First-principles data

Y(NH2)3 (P-1, #2) / r2SCAN+D3 / volume: 11 Å³/atom
scandium rhodium antimonide ScRhSb (F-43m, #216) / DFT (PBEsol) / logarithmic mean energy of the phonons that couple: 16.4 meV / London penetration depth without defects: 55 nm / coherence length without defects: 711 nm / product of λ and the phonons' mean square energy: 151 meV²
thallium vanadium oxide Tl3VO4 (P63, #173) / DFT (r2SCAN) / mean electron mass: 0.94 m_e
potassium copper hydride KCuH2 (C2/c, #15), temperature: 600, bands: hse06, doping: 21 / Boltzmann transport at a constant relaxation time (r2SCAN's bands fitted to HSE06's, with spin-orbit coupling) / Seebeck coefficient with 10²¹ electrons per cm³ at 600 K from the bands alone: -49 μV/K / conductivity mass with 10²¹ electrons per cm³ at 600 K: 0.54 mₑ / complexity factor with 10²¹ electrons per cm³ at 600 K: 1.9 / peak power factor with electrons at 600 K for 10 fs: 18.1 μW/(cm K²) / peak power factor with electrons at 600 K for 10 fs along the best axis: 29.8 μW/(cm K²) / ratio of the best axis's peak power factor with electrons at 600 K to the worst axis's at that doping: 3.1
yttrium cobalt hydride YCoH4 (Cmcm, #63) / DFT (r2SCAN) / volume: 8 Å³/atom
Ruddlesden-Popper Sr2SnO4 (I4/mmm) / r2SCAN+rVV10 / density: 5.78 g/cm³ / energy above competing phases: 5 meV/atom / cohesive energy: 5.39 eV/atom
lutetium indium selenide LuInSe2 (R-3m, #166) / r2SCAN+rVV10 / volume: 27 Å³/atom
Zr7O9F10 (Pbam) / r2SCAN+rVV10 / density: 4.51 g/cm³ / energy above competing phases: 129 meV/atom / cohesive energy: 6.75 eV/atom; vs experiment: density 4.59 g/cm³ (single crystal, X-ray density)
lithium titanium phosphide Li2TiP2 (P-3m1, #164) / DFT (PBEsol) / density: 2.74 g/cm³ / states at Fermi level: 0.19 per eV per atom
yttrium tin germanide YSnGe (Cmcm, #63) / DFT (r2SCAN) / energy of formation: -0.7 eV/atom
Sc3AgN (Pm-3m) / DFT (r2SCAN) / energy of formation: -1.0 eV/atom
Na3PO4 (Pmn21) / r2SCAN+rVV10 (remark: without LO-TO splitting) / top optical phonon: 1044 cm-1
LiSn2As3O12 (Cmm2, #35) / r2SCAN+rVV10 / calculated least direct gap: 1.03 eV
intermetallic NaHg (Fd-3m, #227) / DFT (r2SCAN) / energy of formation: -0.2 eV/atom; vs experiment: NaHg (phase not stated): formation enthalpy -11.3 kcal/mol (298 K)
Ba3Mg4Cd2As6 (P31m), temperature: 300, bands: hse06, carriers: electrons, doping: 19 / AMSET (r2SCAN's bands fitted to HSE06's, with spin-orbit coupling) / mobility of electrons at 300 K by AMSET: 71 cm²/(V s) / mobility of electrons at 300 K by AMSET along the second-best axis: 96 cm²/(V s) / share of polar phonons in the pure crystal's scattering of electrons at 300 K: 98 % / rate at which polar phonons scatter electrons in the pure crystal at 300 K: 66.1 per ps / mobility with 10¹⁹ electrons per cm³ at 300 K by AMSET: 117 cm²/(V s) / conductivity with 10¹⁹ electrons per cm³ at 300 K by AMSET: 188 S/cm
Ba3O2(O2) (I4/mmm, #139) / DFT (r2SCAN) / energy of formation: -2.4 eV/atom